DFT results

crystal  case  method  remark  result
the aqueous cleavage of the Si-O bond of Si(OH)2F-OSi(OH)3 (a cluster model of SiO2) by F⁻  no further explicit waters, etchant at 1 mol/L, associative path  B3LYP-D4/C-PCM  this method missed its lab check; with so few waters the barrier may be far off  Gibbs free energy increase at 25 °C between the two points that define the ωB97M-V barrier 60.9 kJ mol⁻¹
Al(CH3)2/Al-terminated Al3Ta(110) with an F precoverage of 17.2 nm⁻²  A = 1.4 nm²  r2SCAN+rVV10//rev-vdW-DF2  the same calculation in rev-vdW-DF2 missed its lab check on clean surfaces; the surface itself rearranges; the layer rearranges into a lower form than its reference; may include a further rebuilding of the surface; the layer is metastable; it binds differently on the clean surface  shift in adsorption energy vs. the clean surface (positive if weaker) -0.69 eV